Relaxed structures from a DFT study of interstitial H near the interface of Al2O3 on Ge(001)

They can include metastable forms and reference structures, such as a clean host or a free molecule. Learned potentials proposed many of the starting structures, and made any amorphous part.

A periodic cell (Al104Ge192H9O180, net moment 1 μB), relaxed in HSE06:
485
Lattice="11.3521 11.3521 0 -11.3521 11.3521 0 0.9681 0.4424 29.8057" pbc="T T T"
O -2.816 8.736 0.077
O 8.529 8.742 0.076
Ge -6.346 10.557 0.425
Ge 5.01 10.559 0.425
Ge -9.295 13.307 0.519
Ge 2.057 13.307 0.518
Ge -6.966 15.59 0.478
Ge 4.385 15.584 0.479
Ge -0.759 4.88 0.734
Ge -3.893 12.779 0.665
Ge 7.463 12.776 0.673
Ge -0.758 16.228 0.734
Ge 1.072 6.555 0.806
Ge -3.883 7.447 0.821
Ge 7.466 7.449 0.817
Ge 1.073 17.902 0.804
Ge -1.473 9.707 0.859
Ge -1.477 21.058 0.86
Ge 0.302 3.042 1.923
Ge 3.075 5.756 1.95
Ge -8.014 11.65 1.892
Ge 3.339 11.65 1.89
Ge -5.382 14.294 1.911
Ge 5.97 14.29 1.914
Ge 0.306 14.395 1.927
Ge 3.075 17.103 1.95
Ge -5.515 8.801 1.979
Ge 5.836 8.802 1.979
Ge -2.506 5.85 2.1
Ge 0.246 8.484 2.072
Ge -2.507 17.204 2.094
Ge 0.244 19.831 2.065
Ge -2.574 11.429 2.164
Ge 8.774 11.424 2.169
Ge -9.602 10.119 3.216
Ge 1.755 10.125 3.223
Ge -6.886 7.261 3.325
Ge 4.467 7.265 3.327
Ge -1.07 1.554 3.374
Ge -4.02 4.409 3.361
Ge -1.066 12.909 3.377
Ge -4.019 15.765 3.359
Ge 1.76 4.323 3.457
Ge -4.015 10.022 3.526
Ge 7.335 10.019 3.53
Ge 4.625 12.95 3.486
Ge -6.726 12.953 3.483
Ge 1.762 15.674 3.463
Ge -1.169 7.24 3.613
Ge -1.169 18.59 3.61
Ge -2.554 2.976 4.771
Ge -5.421 5.856 4.774
Ge 5.934 5.862 4.774
Ge -8.274 8.685 4.759
Ge 3.084 8.689 4.766
Ge -10.998 11.483 4.769
Ge 0.362 11.49 4.778
Ge -2.552 14.335 4.77
Ge 0.312 5.757 4.865
Ge -5.375 11.497 4.9
Ge 5.978 11.496 4.904
Ge -8.191 14.312 4.894
Ge 3.162 14.308 4.9
Ge 0.312 17.111 4.866
Ge -2.586 8.662 4.961
Ge -2.584 20.015 4.96
Ge -1.138 4.362 6.24
Ge 1.698 7.248 6.234
Ge -6.839 10.062 6.225
Ge -1.1 10.109 6.246
Ge 4.519 10.063 6.238
Ge -1.138 15.72 6.244
Ge -6.791 15.788 6.248
Ge 1.696 18.601 6.236
Ge -4.011 7.209 6.287
Ge -9.622 12.876 6.255
Ge -3.934 12.925 6.26
Ge 1.736 12.882 6.278
Ge 7.417 12.923 6.268
Ge 4.561 15.783 6.253
Ge -4.008 18.568 6.289
Ge -1.105 21.461 6.251
Ge 0.283 2.946 7.649
Ge -2.555 5.781 7.658
Ge 3.133 5.84 7.666
Ge 0.272 8.648 7.667
Ge -5.428 8.658 7.663
Ge 5.939 8.665 7.678
Ge -8.223 11.465 7.671
Ge -2.515 11.513 7.683
Ge 3.144 11.466 7.694
Ge 8.833 11.512 7.696
Ge -5.376 14.349 7.662
Ge 0.285 14.318 7.666
Ge 5.978 14.348 7.672
Ge -2.546 17.151 7.662
Ge 3.131 17.19 7.665
Ge 0.272 20.004 7.67
Ge -1.113 1.573 9.113
Ge -3.946 4.385 9.098
Ge 1.71 4.377 9.056
Ge -1.151 7.21 9.086
Ge -6.822 7.251 9.092
Ge 4.535 7.256 9.095
Ge -3.977 10.072 9.06
Ge 1.702 10.057 9.072
Ge 7.376 10.081 9.096
Ge -6.804 12.902 9.07
Ge -1.112 12.924 9.108
Ge 4.564 12.906 9.102
Ge -3.947 15.747 9.08
Ge 1.708 15.753 9.082
Ge -1.146 18.574 9.106
Ge 1.695 21.422 9.069
Ge 3.101 2.936 10.504
Ge 0.289 5.773 10.493
Ge 5.986 5.83 10.46
Ge -2.596 8.628 10.494
Ge 3.102 8.659 10.502
Ge 8.783 8.651 10.529
Ge -5.376 11.504 10.5
Ge 0.325 11.501 10.486
Ge 11.667 11.501 10.494
Ge -2.541 14.342 10.51
Ge 3.106 14.306 10.514
Ge 8.807 14.32 10.532
Ge 0.305 17.172 10.537
Ge 5.98 17.183 10.462
Ge 3.089 20.013 10.483
Ge 5.999 11.521 10.559
Ge 4.574 4.39 11.82
Ge -1.129 10.083 11.812
Ge 4.572 15.755 11.832
Ge -1.106 4.354 11.948
Ge 1.705 7.207 11.893
Ge -6.842 10.074 11.868
Ge 4.484 10.109 11.907
Ge 10.22 10.125 11.879
Ge -3.956 12.933 11.923
Ge -1.08 15.689 11.945
Ge 1.688 1.529 11.992
Ge -4.012 7.214 11.959
Ge 7.342 7.219 11.952
Ge 1.706 12.868 11.992
Ge 7.438 12.929 12.013
Ge 1.698 18.647 11.958
Ge 3.172 5.76 13.25
Ge 0.243 8.656 13.224
Ge 3.159 17.15 13.237
Ge -2.542 5.769 13.336
Ge -5.524 8.637 13.321
Ge 5.858 8.673 13.306
Ge -2.494 11.494 13.267
Ge -5.398 14.388 13.311
Ge 5.952 14.402 13.321
Ge -2.488 17.154 13.308
Ge 0.266 20.139 13.348
Ge -8.217 11.431 13.383
Ge 8.937 11.512 13.417
Ge 0.206 2.875 13.453
Ge 3.127 11.475 13.463
Ge 0.223 14.207 13.463
Ge -4.009 10.105 14.531
Ge 7.307 10.131 14.604
Ge 1.789 15.707 14.627
Ge 1.79 4.318 14.651
Ge 4.487 7.182 14.744
Ge -1.174 7.314 14.661
Ge -6.715 12.853 14.714
Ge -1.181 18.703 14.691
Ge 1.58 9.98 14.756
Ge 4.598 12.976 14.784
Ge -3.837 15.673 14.757
Ge 7.463 15.684 14.816
Ge 4.47 18.513 14.798
Ge 1.654 21.502 14.915
Ge -1.192 12.732 14.965
Ge 10.144 12.968 15.139
Ge 0.399 5.902 15.832
Ge 0.399 17.277 15.823
Ge 6.292 6.046 15.998
Ge 8.519 8.617 16.025
Ge -2.773 8.658 15.986
Ge -4.939 11.794 15.956
Ge 6.414 11.904 15.966
Ge -5.085 6.061 16.067
Ge 2.775 8.325 16.145
Ge -8.253 14.15 16.114
Ge 3.391 14.633 16.141
Ge 2.775 19.7 16.158
Ge 0.478 11.433 16.405
Ge -3.542 13.824 16.44
Ge 7.993 13.804 16.413
H 1.486 12.57 16.505
Ge 0.591 0.43 16.575
O -3.914 7.406 16.56
O 7.451 7.262 16.669
O 1.491 7.057 16.836
O 4.408 15.86 16.844
O 1.461 18.452 16.831
H -0.327 5.216 17.006
H -0.309 16.581 17.005
O 1.781 1.907 17.1
H -5.444 11.451 17.342
H 5.934 11.489 17.344
O 3.569 9.125 17.439
O 9.09 9.508 17.379
O -2.254 9.571 17.353
O -5.005 14.482 17.384
O 6.549 14.478 17.437
O -7.787 9.116 17.476
O 2.492 13.924 17.46
O 3.59 3.544 17.653
O 5.801 5.841 17.722
O 6.167 17.291 17.864
O 0.31 10.799 18.004
O 8.789 13.583 18.078
O -2.68 13.67 18.068
O 0.392 22.325 18.082
O 6.465 9.166 18.196
O -4.886 9.251 18.253
Al 5.476 15.72 18.337
Al -6.126 15.591 18.411
Al 6.593 7.371 18.547
Al 1.855 3.141 18.592
Al 1.008 6.73 18.603
Al -4.675 7.482 18.59
Al 0.984 18.102 18.595
Al -6.592 9.182 18.694
Al 4.766 9.19 18.668
O 1.7 5.073 18.817
Al 1.672 14.629 18.756
O 1.767 16.483 18.798
O 0.084 3.048 19.003
Al -2.879 9.428 18.998
Al 8.353 9.379 18.986
Al -4.334 13.736 19.012
Al 7.098 13.727 19.009
O -0.053 14.494 19.058
O -5.542 12.543 19.178
O 5.814 12.612 19.235
O 1.265 19.65 19.242
O -0.589 6.197 19.34
O 1.33 8.266 19.253
O -0.625 17.562 19.339
O -3.137 7.66 19.392
Al 0.41 9.725 19.381
O -3.219 18.941 19.393
Al 0.361 21.124 19.395
O -6.268 7.702 19.586
O 5.043 7.689 19.559
Al 9.901 13.544 19.555
Al -1.554 13.597 19.598
O -4.797 15.272 19.732
O 4.411 16.051 19.73
O 4.353 4.797 19.834
O 6.7 15.285 19.776
O -1.284 20.523 19.823
O -1.22 9.166 19.854
O -6.908 10.388 19.939
O 4.455 10.396 19.919
Al -0.149 4.566 20.042
O 7.718 10.637 20.069
O -3.579 10.661 20.066
O 2.505 3.007 20.243
Al -5.295 11.216 20.189
Al 6.036 11.274 20.224
Al -0.272 15.991 20.156
Al -1.532 7.44 20.344
O 2.459 14.446 20.314
Al 2.779 16.31 20.326
Al -1.571 18.814 20.332
Al 2.703 4.92 20.354
O -3.271 13.25 20.383
O 8.141 13.205 20.366
O 10.29 12.027 20.574
O -1.099 12.09 20.587
O -1.57 3.717 20.687
O 1.371 10.71 20.676
O 1.37 22.037 20.711
O -1.662 15.114 20.775
O 2.964 6.564 21.113
Al -8.247 10.472 21.107
Al 3.108 10.488 21.085
Al 5.635 15.749 21.107
Al -5.75 15.789 21.147
O 3.013 17.913 21.116
O 1.062 4.965 21.288
Al 4.523 7.503 21.254
O 1.042 16.384 21.263
Al 4.577 18.864 21.282
Al -2.818 11.659 21.393
Al 8.57 11.653 21.36
Al 8.405 14.466 21.599
O 5.66 6.141 21.68
O -0.185 7.37 21.734
Al 0.273 11.791 21.652
Al 11.639 11.78 21.672
Al -3.005 14.45 21.677
O 5.674 17.449 21.662
O -0.189 18.756 21.715
O -2.568 6.958 21.814
O -2.574 18.332 21.821
Al 2.732 2.385 21.891
Al 1.398 6.611 21.933
Al 2.73 13.754 21.909
Al 1.413 18.009 21.907
O -7.832 8.985 22.018
O 3.517 8.999 22.002
O -5.079 11.48 21.972
O 6.257 11.497 22.004
O -7.892 12.001 22.027
O 3.453 12.013 22.019
O -5.109 8.467 22.122
O 6.243 8.515 22.116
O -6.801 14.66 22.069
O 4.562 14.671 22.065
O 0.98 1.884 22.34
Al -4.266 6.929 22.283
Al 7.072 6.986 22.284
O 0.974 13.239 22.341
O -4.147 15.566 22.35
O 7.281 15.56 22.359
O -2.577 13.005 22.615
O 8.821 13.02 22.581
O -2.852 10.314 22.693
O 8.508 10.333 22.686
Al -1.316 7.084 23.064
Al -4.588 9.831 23.117
Al 6.761 9.872 23.11
Al -6.427 11.931 23.053
Al 4.906 11.94 23.069
Al -1.306 18.464 23.054
O -0.074 10.877 23.15
O 11.284 10.88 23.171
O 2.583 3.233 23.52
O 2.585 14.598 23.525
O 1.701 6.696 23.596
O 1.693 18.084 23.577
Al -7.498 9.055 23.773
Al 3.855 9.063 23.759
Al -7.049 14.796 23.822
Al 4.311 14.811 23.816
O -6.229 10.359 23.865
O 5.109 10.372 23.881
O -3.949 6.422 23.958
Al -1.582 10.232 23.975
Al 9.766 10.246 23.978
O -3.968 17.79 23.952
Al 0.903 2.68 24.065
Al 0.899 14.039 24.061
Al -4.259 15.946 24.11
Al 7.119 15.919 24.109
O -0.974 5.77 24.24
O -1.347 8.439 24.181
O -0.972 17.138 24.223
O -1.347 19.806 24.183
O -6.503 13.162 24.304
Al -2.486 13.18 24.33
O 4.835 13.176 24.31
Al 8.871 13.179 24.29
O -1.05 2.88 24.44
O 4.424 7.592 24.39
O -1.056 14.243 24.426
O 4.434 18.935 24.392
O -6.06 16.119 24.54
O 5.312 16.117 24.535
O -8.756 10.015 24.647
O 2.588 10.015 24.637
Al 1.048 10.907 24.56
O -3.981 14.124 24.56
O 7.376 14.098 24.577
Al 1.053 22.258 24.577
Al 0.77 5.913 24.733
Al 0.774 17.281 24.713
O -4.217 9.093 24.84
O 7.134 9.113 24.836
O -2.314 11.545 24.996
O 9.033 11.559 24.998
O 1.321 1.225 25.069
O 1.313 12.578 25.057
O 0.872 4.23 25.191
O 0.868 15.596 25.176
Al -1.417 4.381 25.398
Al 4.888 6.34 25.444
Al -3.708 7.446 25.378
Al 7.634 7.463 25.373
Al -1.417 15.752 25.384
Al 4.903 17.682 25.445
O -0.137 10.057 25.577
O -0.132 21.409 25.591
O -3.194 4.694 25.679
O -3.196 16.064 25.67
Al -0.636 8.245 25.938
Al -0.637 19.601 25.939
O 0.665 6.976 26.144
Al -6.165 12.803 26.052
Al 5.177 12.812 26.053
O 0.668 18.33 26.135
O -4.764 11.71 26.172
O 6.58 11.723 26.177
Al -4.931 9.956 26.268
Al 6.415 9.97 26.265
Al -4.041 14.584 26.314
Al 7.306 14.572 26.328
O -2.306 7.621 26.412
Al -8.105 10.146 26.37
Al 3.243 10.146 26.359
O -2.313 18.982 26.406
O -5.012 6.871 26.475
O 6.331 6.88 26.469
O -7.628 11.931 26.465
O 3.716 11.933 26.458
O 2.756 3.097 26.685
O 3.758 5.878 26.728
Al -2.951 11.65 26.721
Al 8.397 11.663 26.727
O 2.749 14.448 26.671
O 3.765 17.222 26.721
Al -9.229 12.79 26.773
Al 2.116 12.79 26.759
O -2.814 13.479 26.839
O -5.67 14.299 26.82
O 5.665 14.312 26.821
O 8.516 13.481 26.908
Al 0.903 3.831 26.965
O 2.755 8.509 26.964
O -6.474 9.598 26.954
O 4.874 9.603 26.952
Al 0.904 15.19 26.952
O -0.906 15.406 27.04
O 2.76 19.856 26.965
O -0.905 4.044 27.054
O -9.659 10.965 27.225
O 1.687 10.969 27.218
Al 2.138 6.839 27.27
O -3.438 9.944 27.321
O 7.909 9.953 27.32
Al 2.142 18.186 27.265
Al -0.093 10.564 27.429
Al -0.091 21.913 27.435
O 0.578 2.16 27.494
O 0.572 13.517 27.477
Al 3.433 4.361 27.632
O -0.648 8.901 27.646
O -1.375 11.731 27.583
O 9.981 11.729 27.581
Al 3.441 15.703 27.621
Al -1.218 13.62 27.745
O -0.651 20.249 27.652
Al 10.136 13.615 27.765
O 1.757 5.093 27.872
Al -2.373 8.65 27.939
Al 8.972 8.657 27.935
O 1.762 16.443 27.864
Al -4.962 6.82 28.281
Al 6.383 6.826 28.276
Al 3.877 8.619 28.427
Al 3.879 19.961 28.431
O -3.356 7.456 28.904
H -5.81 10.509 28.876
H 5.545 10.511 28.876
O -5.129 16.549 28.878
O 6.23 16.543 28.885
O -3.361 18.813 28.899
O 2.541 7.331 28.972
Al -9.221 11.032 28.99
Al 2.128 11.037 28.984
O -8.762 12.707 28.997
O 2.579 12.714 28.995
O 2.545 18.673 28.97
O -6.106 7.79 29.065
O 5.241 7.795 29.064
H -0.38 5.038 29.171
H -0.375 16.379 29.17
O 0.417 10.776 29.293
O 0.418 22.127 29.297
O 3.946 3.77 29.373
O -8.055 9.918 29.449
O 3.296 9.927 29.446
O 9.586 13.944 29.421
O -1.799 13.954 29.388
O 3.947 15.118 29.368
O -4.067 12.101 29.686
O 7.288 12.104 29.686

A periodic cell (Al104Ge192H9O180, charge -1), relaxed in HSE06:
485
Lattice="11.3521 11.3521 0 -11.3521 11.3521 0 0.9681 0.4424 29.8057" pbc="T T T"
O -2.82 8.737 0.074
O 8.527 8.74 0.074
Ge -6.346 10.557 0.43
Ge 5.007 10.557 0.43
Ge -9.298 13.306 0.521
Ge 2.054 13.306 0.519
Ge -6.969 15.589 0.48
Ge 4.383 15.584 0.479
Ge -0.761 4.879 0.739
Ge -3.892 12.778 0.67
Ge 7.462 12.775 0.676
Ge -0.76 16.227 0.737
Ge 1.07 6.555 0.808
Ge -3.886 7.448 0.819
Ge 7.464 7.448 0.817
Ge 1.072 17.901 0.804
Ge -1.476 9.706 0.86
Ge -1.478 21.056 0.86
Ge 0.299 3.04 1.927
Ge -8.017 11.649 1.895
Ge 3.335 11.65 1.893
Ge -5.384 14.293 1.914
Ge 5.966 14.29 1.916
Ge 0.303 14.392 1.929
Ge 3.071 5.754 1.953
Ge -5.517 8.799 1.982
Ge 5.834 8.8 1.982
Ge 3.071 17.101 1.953
Ge -2.511 5.85 2.101
Ge 0.242 8.483 2.074
Ge -2.51 17.203 2.096
Ge 0.241 19.829 2.067
Ge -2.576 11.426 2.169
Ge 8.773 11.421 2.172
Ge -9.605 10.117 3.219
Ge 1.75 10.124 3.227
Ge -6.889 7.26 3.329
Ge 4.464 7.263 3.332
Ge -1.074 1.553 3.379
Ge -4.026 4.409 3.364
Ge -1.069 12.907 3.382
Ge -4.022 15.764 3.363
Ge 1.756 4.322 3.462
Ge -4.018 10.019 3.531
Ge 7.332 10.017 3.534
Ge 4.621 12.95 3.489
Ge -6.729 12.952 3.486
Ge 1.758 15.672 3.466
Ge -1.174 7.239 3.615
Ge -1.172 18.588 3.613
Ge -2.562 2.975 4.774
Ge -5.427 5.854 4.78
Ge 5.931 5.859 4.78
Ge -8.278 8.682 4.764
Ge 3.079 8.688 4.771
Ge -11.002 11.479 4.773
Ge 0.357 11.489 4.784
Ge -2.556 14.332 4.776
Ge 0.306 5.756 4.869
Ge -5.378 11.495 4.904
Ge 5.973 11.494 4.907
Ge -8.194 14.309 4.899
Ge 3.157 14.305 4.905
Ge 0.307 17.108 4.87
Ge -2.59 8.661 4.967
Ge -2.588 20.011 4.964
Ge -1.147 4.361 6.242
Ge 1.691 7.248 6.239
Ge -6.842 10.059 6.23
Ge 4.513 10.064 6.243
Ge 1.691 18.597 6.241
Ge -4.017 7.207 6.293
Ge -1.106 10.109 6.253
Ge -9.625 12.872 6.259
Ge -3.938 12.923 6.267
Ge 1.731 12.88 6.286
Ge 7.409 12.922 6.273
Ge -1.143 15.717 6.251
Ge -6.795 15.785 6.253
Ge 4.554 15.78 6.26
Ge -4.011 18.565 6.295
Ge -1.11 21.458 6.255
Ge 0.274 2.943 7.648
Ge -2.56 5.781 7.666
Ge 3.127 5.839 7.668
Ge 0.267 8.648 7.675
Ge -5.432 8.657 7.671
Ge 5.932 8.663 7.68
Ge -8.225 11.462 7.679
Ge -2.52 11.512 7.693
Ge 3.136 11.463 7.703
Ge 8.825 11.508 7.697
Ge -5.379 14.347 7.67
Ge 0.277 14.314 7.675
Ge 5.966 14.343 7.681
Ge -2.552 17.146 7.671
Ge 3.122 17.184 7.674
Ge 0.265 19.998 7.676
Ge -1.121 1.57 9.114
Ge 1.699 4.374 9.053
Ge -1.16 7.212 9.094
Ge 4.528 7.256 9.097
Ge -3.983 10.071 9.071
Ge 1.691 10.059 9.085
Ge 7.37 10.079 9.099
Ge -6.804 12.898 9.08
Ge -1.119 12.921 9.122
Ge 4.549 12.905 9.115
Ge -3.951 15.741 9.092
Ge 1.698 15.748 9.096
Ge 7.397 15.734 9.102
Ge -1.151 18.568 9.115
Ge 4.524 18.599 9.097
Ge 1.69 21.418 9.073
Ge 3.091 2.936 10.499
Ge 0.284 5.771 10.492
Ge 5.977 5.832 10.462
Ge -2.598 8.633 10.51
Ge 8.772 8.646 10.533
Ge 3.095 8.656 10.506
Ge -5.37 11.508 10.519
Ge 0.313 11.498 10.505
Ge 11.66 11.497 10.495
Ge -2.549 14.337 10.528
Ge 3.082 14.293 10.537
Ge 8.799 14.317 10.534
Ge 5.971 17.179 10.469
Ge 3.083 20.009 10.49
Ge 5.989 11.514 10.562
Ge 0.29 17.16 10.554
Ge 4.56 4.388 11.813
Ge -1.148 10.093 11.841
Ge 4.56 15.749 11.836
Ge -1.113 4.352 11.947
Ge 1.696 7.204 11.896
Ge -6.846 10.07 11.871
Ge 4.472 10.11 11.913
Ge 10.214 10.119 11.879
Ge 1.683 1.526 11.99
Ge -4.02 7.213 11.962
Ge 7.337 7.215 11.959
Ge -3.945 12.923 11.958
Ge 1.67 12.873 12.03
Ge 7.428 12.924 12.014
Ge -1.093 15.682 11.974
Ge 1.691 18.641 11.963
Ge 3.167 5.76 13.247
Ge 0.242 8.652 13.224
Ge 3.148 17.142 13.245
Ge -2.548 5.768 13.337
Ge -5.523 8.642 13.328
Ge 5.845 8.667 13.304
Ge -2.466 11.509 13.329
Ge -5.409 14.403 13.303
Ge 5.938 14.393 13.324
Ge -2.528 17.131 13.326
Ge -8.219 11.433 13.383
Ge 8.928 11.506 13.416
Ge 0.256 20.13 13.352
Ge 0.202 2.874 13.45
Ge 3.104 11.453 13.472
Ge 0.175 14.186 13.517
Ge -4.037 10.129 14.546
Ge 1.782 4.32 14.648
Ge 7.297 10.124 14.602
Ge 1.772 15.697 14.63
Ge -1.187 7.32 14.658
Ge -6.714 12.862 14.7
Ge -1.198 18.688 14.684
Ge 4.482 7.176 14.751
Ge 1.559 9.969 14.778
Ge 4.58 12.964 14.781
Ge -3.87 15.652 14.794
Ge 7.454 15.679 14.811
Ge 4.466 18.512 14.794
Ge 1.651 21.497 14.91
Ge -1.283 12.799 15.108
Ge 10.141 12.961 15.133
Ge 0.387 5.904 15.826
Ge 0.393 17.278 15.823
Ge 6.279 6.039 15.995
Ge 8.514 8.61 16.021
Ge -2.794 8.667 15.979
Ge -4.933 11.852 15.967
Ge 6.406 11.902 15.959
Ge -5.093 6.054 16.066
Ge 2.775 8.325 16.13
Ge -8.255 14.146 16.101
Ge 3.382 14.627 16.141
Ge 2.776 19.7 16.158
Ge 0.441 11.442 16.37
H 1.548 12.492 16.416
Ge -3.383 13.773 16.375
Ge 7.991 13.798 16.403
Ge 0.591 0.423 16.568
O -3.92 7.399 16.565
O 7.441 7.263 16.669
O 1.489 7.051 16.828
O 4.408 15.853 16.84
O 1.457 18.457 16.829
H -0.333 5.214 17.001
H -0.311 16.591 17.013
O 1.778 1.895 17.088
H -5.489 11.442 17.312
H 5.937 11.487 17.341
O 3.577 9.115 17.429
O 9.09 9.5 17.375
O -2.249 9.559 17.351
O -4.966 14.492 17.38
O 6.548 14.472 17.437
O -7.788 9.111 17.481
O 2.5 13.919 17.469
O 3.584 3.534 17.644
O 5.793 5.844 17.723
O 6.166 17.282 17.864
O 0.314 10.833 17.999
O 8.791 13.58 18.07
O -2.65 13.664 18.077
O 0.391 22.32 18.078
O -4.876 9.248 18.244
O 6.47 9.168 18.201
Al 5.474 15.712 18.332
Al -6.093 15.57 18.393
Al 6.594 7.364 18.535
Al 1.865 3.134 18.578
Al 1.011 6.734 18.591
Al -4.666 7.478 18.572
Al 0.983 18.097 18.59
Al -6.58 9.186 18.687
Al 4.767 9.187 18.66
O 1.698 5.072 18.812
Al 1.675 14.624 18.757
O 1.772 16.483 18.796
O 0.09 3.043 18.992
Al -2.882 9.428 18.993
Al 8.348 9.374 18.979
Al -4.317 13.743 18.967
Al 7.102 13.722 19.003
O -0.045 14.492 19.067
O 1.325 8.274 19.239
O -5.544 12.567 19.187
O 5.816 12.61 19.239
O 1.262 19.643 19.247
O -0.584 6.198 19.337
O -0.625 17.559 19.339
O -3.135 7.657 19.39
Al 0.407 9.74 19.353
O -3.22 18.937 19.391
Al 0.36 21.119 19.389
Al 9.907 13.543 19.543
O -6.261 7.704 19.58
O 5.047 7.689 19.555
Al -1.55 13.59 19.59
O -4.765 15.271 19.748
O 4.415 16.048 19.729
O 4.365 4.777 19.817
O -1.218 9.171 19.848
O 6.706 15.278 19.778
O -1.286 20.52 19.82
O -6.901 10.391 19.934
O 4.456 10.391 19.916
Al -0.137 4.564 20.028
O 7.721 10.635 20.068
O -3.584 10.657 20.065
O 2.506 3 20.235
Al -5.293 11.236 20.184
Al 6.038 11.266 20.22
Al -0.275 15.986 20.157
Al 2.714 4.914 20.337
Al -1.526 7.444 20.335
O 2.463 14.448 20.318
Al 2.781 16.31 20.322
Al -1.574 18.811 20.327
O -3.27 13.235 20.366
O 8.148 13.2 20.357
O 10.296 12.025 20.569
O -1.094 12.087 20.59
O -1.564 3.716 20.674
O 1.373 10.71 20.672
O 1.374 22.034 20.706
O -1.667 15.114 20.771
O 2.968 6.557 21.1
Al -8.242 10.472 21.098
Al 3.107 10.483 21.078
Al 5.637 15.748 21.102
Al -5.748 15.784 21.135
O 3.017 17.911 21.116
Al 4.524 7.5 21.244
O 1.069 4.956 21.281
O 1.042 16.384 21.261
Al 4.582 18.863 21.272
Al -2.811 11.664 21.379
Al 8.578 11.652 21.351
Al 0.279 11.786 21.648
Al -3.03 14.453 21.643
Al 8.407 14.469 21.583
O 5.655 6.136 21.677
O -0.177 7.367 21.731
Al 11.644 11.778 21.666
O 5.678 17.449 21.659
O -0.19 18.756 21.715
O -2.563 6.964 21.811
O -2.576 18.328 21.82
Al 2.733 2.387 21.884
Al 1.403 6.601 21.924
Al 2.732 13.751 21.908
Al 1.413 18.01 21.901
O -7.828 8.986 22.013
O 3.517 8.996 21.999
O -5.086 11.475 21.974
O 6.255 11.488 22.002
O -7.895 12 22.024
O 3.454 12.009 22.017
O -5.109 8.466 22.122
O 6.244 8.51 22.116
O -6.806 14.662 22.065
O 4.569 14.668 22.065
O 0.981 1.882 22.337
Al -4.262 6.931 22.277
Al 7.07 6.978 22.28
O 0.978 13.235 22.343
O -4.152 15.566 22.356
O 7.29 15.561 22.357
O -2.592 13.015 22.602
O 8.821 13.022 22.572
O -2.851 10.32 22.688
O 8.51 10.334 22.682
Al -1.311 7.086 23.058
Al -4.589 9.84 23.105
Al 6.762 9.871 23.103
Al -6.432 11.929 23.052
Al 4.905 11.936 23.065
Al -1.307 18.461 23.051
O -0.072 10.877 23.15
O 11.285 10.878 23.167
O 2.581 3.232 23.519
O 2.589 14.595 23.525
O 1.709 6.685 23.589
O 1.691 18.083 23.574
Al -7.497 9.053 23.768
Al 3.856 9.06 23.755
Al -7.051 14.797 23.816
Al 4.315 14.809 23.813
O -6.231 10.359 23.868
O 5.109 10.369 23.882
O -3.95 6.423 23.955
Al -1.584 10.236 23.969
Al 9.766 10.245 23.973
O -3.971 17.787 23.952
Al 0.903 2.678 24.06
Al 0.901 14.036 24.059
Al -4.259 15.942 24.111
Al 7.123 15.919 24.104
O -0.972 5.772 24.237
O -1.345 8.442 24.177
O -0.973 17.137 24.223
O -1.348 19.805 24.181
O -6.506 13.163 24.301
Al -2.489 13.183 24.311
O 4.836 13.172 24.307
Al 8.871 13.179 24.28
O -1.05 2.878 24.435
O 4.422 7.593 24.396
O -1.056 14.239 24.426
O 4.431 18.934 24.394
O -6.062 16.118 24.541
O 5.315 16.116 24.534
O -8.757 10.014 24.644
O 2.588 10.014 24.635
Al 1.048 10.906 24.559
O -3.982 14.12 24.567
O 7.377 14.096 24.573
Al 1.054 22.257 24.573
Al 0.772 5.912 24.728
Al 0.773 17.279 24.709
O -4.216 9.096 24.835
O 7.135 9.111 24.833
O -2.314 11.552 24.991
O 9.034 11.56 24.993
O 1.32 1.224 25.067
O 1.314 12.577 25.058
O 0.868 4.229 25.189
O 0.868 15.594 25.173
Al -1.413 4.381 25.393
Al 4.888 6.338 25.444
Al -3.709 7.45 25.372
Al 7.633 7.462 25.37
Al -1.418 15.748 25.381
Al 4.903 17.68 25.443
O -0.135 10.057 25.578
O -0.132 21.408 25.588
O -3.191 4.692 25.674
O -3.197 16.061 25.671
Al -0.637 8.246 25.934
Al -0.639 19.599 25.936
Al -6.167 12.805 26.047
Al 5.177 12.81 26.05
O 0.666 6.977 26.138
O 0.667 18.33 26.132
O -4.765 11.712 26.168
O 6.58 11.721 26.173
Al -4.932 9.959 26.261
Al 6.415 9.968 26.261
Al -4.042 14.582 26.318
Al 7.308 14.57 26.322
O -2.307 7.623 26.407
Al -8.104 10.145 26.366
Al 3.244 10.144 26.358
O -2.314 18.981 26.405
O -5.011 6.871 26.471
O 6.331 6.878 26.469
O -7.629 11.932 26.462
O 3.717 11.932 26.457
O 2.753 3.096 26.684
O 3.757 5.876 26.729
Al -2.952 11.654 26.717
Al 8.397 11.663 26.722
O 2.748 14.447 26.672
O 3.765 17.222 26.72
Al -9.231 12.788 26.77
Al 2.116 12.789 26.761
O -5.674 14.3 26.82
O 5.667 14.309 26.817
O -6.474 9.599 26.95
O -2.823 13.479 26.862
O 8.514 13.479 26.909
Al 0.902 15.189 26.95
Al 0.902 3.829 26.964
O 2.754 8.509 26.964
O 4.874 9.602 26.951
O -0.907 15.403 27.038
O 2.759 19.856 26.963
O -0.907 4.042 27.052
O -9.659 10.964 27.224
O 1.687 10.968 27.219
Al 2.136 6.838 27.27
O -3.438 9.947 27.316
O 7.909 9.953 27.317
Al 2.14 18.186 27.263
Al -0.093 10.562 27.428
Al -0.091 21.912 27.432
O 0.577 2.158 27.493
O 0.572 13.516 27.479
Al 3.431 4.36 27.632
O -0.649 8.899 27.644
O -1.374 11.73 27.578
O 9.981 11.728 27.577
Al 3.438 15.704 27.622
O -0.652 20.248 27.649
Al -1.219 13.618 27.749
Al 10.134 13.613 27.764
O 1.754 5.093 27.869
Al -2.375 8.652 27.936
Al 8.971 8.656 27.934
O 1.759 16.443 27.861
Al -4.964 6.819 28.278
Al 6.382 6.825 28.276
Al 3.875 8.617 28.428
Al 3.877 19.961 28.429
O -3.358 7.457 28.9
H -5.808 10.508 28.88
H 5.545 10.509 28.88
O -5.13 16.548 28.88
O 6.228 16.544 28.884
O -3.363 18.812 28.898
O 2.537 7.33 28.972
Al -9.223 11.031 28.99
Al 2.127 11.036 28.984
O -8.764 12.706 28.997
O 2.579 12.712 28.994
O 2.543 18.673 28.968
O -6.108 7.789 29.061
O 5.238 7.793 29.062
H -0.379 5.037 29.174
H -0.374 16.382 29.171
O 0.415 10.774 29.292
O 0.416 22.124 29.295
O 3.943 3.77 29.372
O -8.056 9.918 29.446
O 3.295 9.926 29.446
O -1.789 13.948 29.397
O 9.584 13.939 29.42
O 3.944 15.119 29.367
O -4.066 12.101 29.689
O 7.286 12.102 29.691
